Crystal & Case & Method & Remark & 0 K thermochemical threshold energy [eV] \\
\hline
gas-phase dissociative electron attachment e⁻ + Co(NMe2) → Co + NMe2⁻ & - & PBE0-D3(BJ)//ωB97X-D3(BJ) & not checked against measurements; a ground state's spin is unsure; an electronic state is unsure & 1.79 \\
neutral loss of OH on electron ionization of gaseous BCl(OH) (products: BCl⁺ + OH + 2 e⁻) & - & ωB97M-V//ωB97X-D3(BJ) & not checked against measurements & 14.46 \\
neutral loss of CO on electron ionization of gaseous Ir(C2H4)(CO) (products: Ir(C2H4)⁺ + CO + 2 e⁻) & - & CCSD(T)//ωB97X-D3(BJ) & not checked against measurements & 9.90 \\
gas-phase dissociative electron attachment e⁻ + MoF5(SMe) → MoF4(SMe) + F⁻ & - & PBE0-D3(BJ)//ωB97X-D3(BJ) & not checked against measurements & -0.23 \\
dissociative electron ionisation of an isolated NbOBr2 molecule giving neutral NbOBr, Br⁺ and 2 outgoing electrons & - & r2SCAN-D4//ωB97X-D3(BJ) & not checked against measurements & 16.08 \\
fragmentation of an isolated Sn(NH2)3 molecule into Sn(NH2)2⁻ and NH2 upon electron attachment & - & PBE0-D3(BJ)//ωB97X-D3(BJ) & not checked against measurements & 1.12 \\
dissociative electron ionisation of an isolated AuCl2 molecule giving neutral AuCl, Cl⁺ and 2 outgoing electrons & - & PBE0-D3(BJ)//ωB97X-D3(BJ) & not checked against measurements & 15.63 \\
the gas-phase dissociative electron attachment e⁻ + Co(OH)2 → Co(OH)⁻ + OH & - & ωB97M-V//ωB97X-D3(BJ) & not checked against measurements & 3.17 \\
the gas-phase dissociative electron attachment e⁻ + BH(NH2)2 → BH(NH2)⁻ + NH2 & - & B2GP-PLYP-D3(BJ)//ωB97X-D3(BJ) & not checked against measurements & 5.72 \\
dissociative electron capture by CrI yielding Cr⁻ + I in the gas phase & - & B2GP-PLYP-D3(BJ)//ωB97X-D3(BJ) & not checked against measurements; includes a large, rough spin-orbit shift & 2.25 \\
dissociative electron capture by gaseous CFBr3 to give CBr3 + F⁻ & - & B2GP-PLYP-D3(BJ)//ωB97X-D3(BJ) & not checked against measurements & 0.97 \\
gas-phase dissociative electron attachment e⁻ + AlH2Et → AlH2 + C2H5⁻ & - & CCSD(T)//ωB97X-D3(BJ) & not checked against measurements & 3.48 \\
gas-phase ion-pair formation e⁻ + nBuSH → CH3CH2CH2CH2S⁺ (rearranged) + H⁻ + e⁻ & parent molecule: 1-butanethiol & CCSD(T)//ωB97X-D3(BJ) & not checked against measurements & 9.14 \\
gas-phase EI fragmentation YCl2 + e⁻ → [YCl]⁺ + Cl + 2e⁻ & - & ωB97M-V//ωB97X-D3(BJ) & not checked against measurements & 11.46 \\
reaction CH2FCN(g) + e⁻ → CH2FC⁻(g, weakly bound fragment complex) + N(g) & parent molecule: fluoroacetonitrile & B2GP-PLYP-D3(BJ)//ωB97X-D3(BJ) & not checked against measurements & 4.29 \\
reaction Si(NCO)3(g) + e⁻ → Si(NCO)2⁺(g) + NCO⁻(g) + e⁻ & - & r2SCAN-D4//ωB97X-D3(BJ) & not checked against measurements & 8.96 \\